DFT results

* Ta2N (10-10)/Fe2O3 (01-12) interface: r²SCAN+rVV10 (remark: this method failed a lab check: work of separation) work of separation 3.80 J/m²
* MnS (100)/Sb2Se3 (101) interface: r²SCAN+rVV10 work of separation 0.31 J/m², shortest distance across 2.79 Å, interface dipole 0.27 eV